The etch step (*Si)(*SiH)2SiF + F2(g) → (*SiH)2SiF2 + *SiF (F2 breaking the Si-Si back bond) on (110) surface of silicon with every outermost atom terminated by a single hydrogen atom (supercell cross-section 1.25 nm²) was studied in r2SCAN+rVV10, where its post-reaction outward dipole of the simulation cell minus that of the pre-reaction surface (any gas-phase product excluded) equals -0.21 e Å.